First-principles data

Ga3Al3N2P4 (space group Cm) by PET-OMat-S (machine-learned potential) => G_H 51.93 GPa, Hill-averaged Young's modulus 130.8 GPa, Hill-averaged Poisson ratio 0.259, Vickers hardness (empirical model) 7.841 GPa
cubic perovskite CsCdF3 by HSEsol => calculated widest gap in the density of states around E_F 5.257 eV, calculated energy gap between occupied and unoccupied states 5.257 eV